Formula	System	Theory	Nearest Si neighbor distance of the Ti solute [Å]	Nearest Mo neighbor distance of the Ti solute [Å]	Bader charge of solute Ti [e]	Volume of the Voronoi polyhedron around the Ti solute [Å^3]
Ti substituting on the Mo site at the (211) twin interface in C11b-type MoSi2	most stable site, one solute atom per 0.85 nm²	r²SCAN	2.45	3.29	1.21	14.2